Computed values

Formula; System; Theory; Remark; Result
SiHCH₃* → SiCH₃* + H* on W(110); -; optB88-vdW//rev-vdW-DF2; not checked against measurements; ΔE of reaction with adsorbates at infinite separation -0.42 eV
Ta(HN(CH3)2)(N(CH3)2)3(NH) adsorbed on N-terminated ε-TaN(10-11); -; rev-vdW-DF2; -; "closest Ta(ads)–N(surf) contact 2.09 angstrom; d_min(Ta_ads-Ta_surf) 3.11 angstrom; closest N(ads)–Ta(surf) contact 2.15 angstrom; length of the longest Ta-N bond within the adsorbed species 2.51 angstrom; length of the longest C-N bond within the adsorbed species 1.49 angstrom"
Si–N scission reaction between F⁻ and a water-solvated silicon nitride cluster (Si(NHSiH₃)₂(NH₂)-NHSiH₃); 3 further explicit waters, etchant at 1 mol/L, associative path; ωB97M-V/SMD//B3LYP-D4; this method missed its lab check; "Gibbs free energy of the reactant complex relative to the separated reactants at 25 °C 20.1 kJ/mol; Gibbs free energy of the first transition state (Si-F bond formation) relative to the separated reactants at 25 °C 51.3 kJ/mol; free energy of intermediate 1 (adduct) at 25 °C with respect to the separated reactants 40.3 kJ/mol; free energy of the hydrogen-transfer transition state TS2 with respect to the isolated reactants at 25 °C 71.0 kJ/mol; Gibbs free energy change from the separated reactants to the second intermediate, an adduct, at 25 °C 68.8 kJ/mol; free energy of the third transition state (Si-N bond breaking) with respect to the isolated reactants at 25 °C 77.3 kJ/mol"
one N atom replacing one O atom in a-InGaZnO₄ at a reduced density of 5.24 g/cm³; charge +1, as N bonded to an O, with O bonded to Ga at 1.86 Å, In at 2.31 Å, and N bonded to Ga at 1.88 Å, Ga at 1.89 Å; r²SCAN; "a learned potential made the glass; the holes would rather be in the valence band"; "O–N distance 1.496 angstrom; largest harmonic vibrational wavenumber with only the defect atoms free to move 862 1/cm; AIM charge q(O) of that atom -0.91 e; AIM charge q(N) of that atom -0.88 e"
Ru monomer on bare GaN(101̄0); -; transition-state theory on HSE06//r²SCAN+rVV10 with r²SCAN+rVV10's prefactor; the same calculation in r2SCAN+rVV10 missed its lab check on barriers; jump rate per path along the easiest diffusion direction at 25 °C 5.5e+10 s⁻¹
HNEtMe adsorbed on bare Ru(0001); coverage 0.99 per nm², intact; r²SCAN+rVV10; -; "net atoms-in-molecules (Bader) charge on the adsorbate 0.09 e; ΔΦ -1.23 eV"
antiparallel bilayer of PtSe2 on HfS2 midway between AbC AcB and AbC BaC stacking; sites lettered from the bottom, anions in capitals, strained to a common lattice; HSE06-D3(BJ) on r²SCAN+rVV10 geometries; not checked against measurements; electrostatic potential step Δφ across the slab (vacuum above minus below) -51.5 mV
an adatom of Ni on free-standing monolayer 2H-MoTe2; -; r²SCAN+rVV10; "the same atoms are lower as another defect; not checked against measurements"; neutral-state formation energy with face-centred cubic nickel as the reference phase 1.90 eV
Al(Me-amd)Cl₂(ads) → AlCl₂(ads) + Me-amd(ads) on RhAl(110) (Al/Rh-terminated); Me-amd: N,N'-dimethylacetamidinate; harmonic transition-state theory on rev-vdW-DF2; "this method missed its lab check on barriers; a lower minimum than the products' lies just after the saddle"; log10 of the site-normalized backward rate constant in s⁻¹ at unit coverages, 300 °C 12.1
pristine (100) surface of TiN; "reaction [C2H5O]* + RuCp2 → C5H5* + [C2H5O]Ru(C5H5) (RuCp2 = bis(cyclopentadienyl)ruthenium) at a full inhibitor layer of ethanol (bound by EtOH → C2H5O* + ½ H2; 6.7 per nm²), 1.78 nm² cell, gas at 10 Pa"; transition-state theory on rev-vdW-DF2//r²SCAN+rVV10; "not checked against measurements; from a constrained structure, not a true saddle; with estimated vibrations"; base-10 logarithm of the unimolecular rate constant from the adsorbed state in s⁻¹ at 250 °C -54.4
In₂O₃ in the amorphous phase; "In atom (neighbours O at 2.04, 2.10, 2.13 and 2.25 Å; nearest metal In at 3.13 Å; 3.85 Å from the defect) at an O vacancy (charge +2; the missing O was bonded to 4 In; nearest metals In at 2.1 Å, In at 2.2 Å, In at 2.3 Å, In at 2.7 Å and In at 3.5 Å)"; r²SCAN ΔSCF; "not checked against measurements; a learned potential made the glass; the structure isn't a minimum in HSE06; includes a lasting rearrangement of the glass; without the cell's charged background, about 0.2 eV higher per unit of positive charge"; ΔEB(In 3d) with respect to the pristine-film In average 0.56 eV
reaction Mo((CH3)3CN)2(N(CH3)2)2* → Mo((CH3)3CN)2(CH3NCH2)(N(CH3)2)* + H* on Mo(110) precovered with 9.1 O per nm²; 1.75 nm² cell; r²SCAN+rVV10//rev-vdW-DF2; "the same calculation in rev-vdW-DF2 missed its lab check on clean surfaces' barriers; the barrier may be too high, as the path starts above the reactants' lowest state; the layer rearranges into a higher form than its reference, and a lower one may exist"; "energy of the activated complex relative to the reactant in the gas phase -2.92 eV; change in transition-state energy from the clean surface, with both energies relative to the gas 1.90 eV"
Sn substituting for one Si atom at a depth of 3.1 Å in Si-terminated PtSi(011); axes b < a < c; r²SCAN+rVV10 on rescaled rev-vdW-DF2 geometries; the same calculation in rev-vdW-DF2 missed its lab check on pure metals; "formation energy of substitutional Sn on the Si site (relative to bulk solid α-Sn and Si) 0.91 eV; energy of the impurity at this site relative to the same kind of site 5.1 Å deep (negative means more stable here) -0.03 eV"
Cl-terminated Si(100)-(2×1) (one Cl per dimer atom); "surface Si atom (bonded to Cl and 2 Si, and to O of the adsorbate; 1.9 Å below the adsorbate-free surface's top heavy atom) beside reacted HCOOH (inserted into a surface Si-Si bond), coverage 0.85 per nm²"; PBEsol ΔSCF on r²SCAN+rVV10 geometries; other products may be lower; "Si 2p3/2 BE (vs. E_vac of the adsorbate-free surface, one-point calibration to experiment) 106.39 eV; Si 2p3/2 CLS relative to the substrate component 1.39 eV"
Cl⁺ fragment ion production via e⁻ + InCl₂(OCH₂CF₃) → InCl(OCH₂CF₃) + Cl⁺ + 2e⁻ in the gas phase; -; ωB97M-V//ωB97X-D3(BJ); not checked against measurements; thermochemical onset at 0 K 16.77 eV
clean Rh(111); "Mo atom (in MoO2; bonded to 2 O, and to 3 Rh of the surface) of the adsorbed product of the step MoO2Cl* → MoO2* + Cl* (earlier: MoO2Cl2 dissociates at its bond to Cl), coverage 1.01 per nm²"; PBEsol ΔSCF on r²SCAN+rVV10 geometries; "its lab check passed, but had no case like this; its calibration, in a metal, may not carry over; the product may have lower forms; less sure for a transition metal in a compound"; molybdenum 3d5/2 electron binding energy below the Fermi level after calibration against a single experimental peak 228.74 eV